{"compound": "BaSnO3(110) [Pm-3m] with a Ti5Si3(10-10) [P63/mcm] overlayer", "method": "r2SCAN+rVV10", "shortest distance across [Å]": 1.87, "interface dipole [eV]": -0.173}
{"compound": "R-3m PdCoO2(01-15) on Fm-3m NaCl(100)", "method": "r2SCAN+rVV10", "shortest distance across [Å]": 2.45, "interface dipole [eV]": 0.879}
{"compound": "MgO(100) [Fm-3m] with a CoAl(100) [Pm-3m] overlayer", "method": "r2SCAN+rVV10", "shortest distance across [Å]": 2.02, "interface dipole [eV]": 2.42}
{"compound": "InGaZnO4(11-20) [R3m] with a V3B2(100) [P4/mbm] overlayer", "method": "r2SCAN+rVV10", "shortest distance across [Å]": 1.91, "interface dipole [eV]": -0.493}
{"compound": "SrBi2Ta2O9(100) [Cmc21] with a CaI2(0001) [P-3m1] overlayer", "method": "r2SCAN+rVV10", "shortest distance across [Å]": 2.34, "interface dipole [eV]": 0.134}
{"compound": "La2O2S(0001) [P-3m1] with an Ag(100) [Fm-3m] overlayer", "method": "r2SCAN+rVV10", "shortest distance across [Å]": 2.38, "interface dipole [eV]": 1.02}
{"compound": "Al2O3(100) [C2/m] with a Co2FeAl(100) [Fm-3m] overlayer", "method": "r2SCAN+rVV10", "shortest distance across [Å]": 2.10, "interface dipole [eV]": 1.10}
{"compound": "P63/mmc Co(0001) on I-42d SiO2(101)", "method": "r2SCAN+rVV10", "shortest distance across [Å]": 1.99, "interface dipole [eV]": -0.151}
{"compound": "GaSb(111)A [F-43m] with an Au(111) [Fm-3m] overlayer", "method": "r2SCAN+rVV10", "shortest distance across [Å]": 2.67, "interface dipole [eV]": 1.17}
{"compound": "Al4CO4(110) [Cmc21] with a PtCoO2(0001) [R-3m] overlayer", "method": "r2SCAN+rVV10", "shortest distance across [Å]": 2.04, "interface dipole [eV]": 0.122}
{"compound": "Fm-3m Ag(110) on Pm-3m BaZrO3(100), fit 2", "method": "r2SCAN+rVV10", "shortest distance across [Å]": 2.37, "interface dipole [eV]": 1.25}
{"compound": "P63/mcm Hf5Si3(0001) on P63mc AlN(10-10), fit 2", "method": "r2SCAN+rVV10", "shortest distance across [Å]": 2.02, "interface dipole [eV]": -0.180}
{"compound": "SrO(100) [Fm-3m] with a ScS(100) [Fm-3m] overlayer, lattice match 2", "method": "r2SCAN+rVV10", "shortest distance across [Å]": 1.95, "interface dipole [eV]": 1.62}
{"compound": "P63/mmc NiAs(10-10) on Fm-3m NaCl(100)", "method": "r2SCAN+rVV10", "shortest distance across [Å]": 3.16, "interface dipole [eV]": 0.248}
{"compound": "In2O3(110) [Ia-3] with a MgCu2(110) [Fd-3m] overlayer", "method": "r2SCAN+rVV10", "shortest distance across [Å]": 1.93, "interface dipole [eV]": -0.185}
{"compound": "Fm-3m Pt(111) on Pnma YAlO3(110), fit 3", "method": "r2SCAN+rVV10", "shortest distance across [Å]": 2.02, "interface dipole [eV]": 1.18}